Calculated properties

Crystal & Symmetry & Theory & Birefringence at 230 nm, if that lies below the direct gap & Refractive index at 230 nm, if that lies below the direct gap \\
\hline
cubic MgInCl$_{3}$ & Pm$\bar{3}$m & r²SCAN+rVV10 with independent particles and G0W0's gap, at 230 nm & 0.000 & 2.33 \\